Calculated properties

Within DD-PBE0 on HSE06 geometries, a nitrogen-on-oxygen substitution neighboring a nitrogen-on-oxygen substitution (N_O–N_O) in bixbyite indium(III) oxide in Ia-3 (charge +1, spin 1/2, about C2 symmetry, nucleus: In with 5 O at 2.17 to 2.20 Å and 1 N at 2.28 Å, 2.28 Å from the atom with the most spin, mean of 2 alike) is found to have a quadrupolar coupling constant C_Q of ¹¹⁵In of 120 MHz and a Voronoi atomic spin population ρ of 0.002 electrons.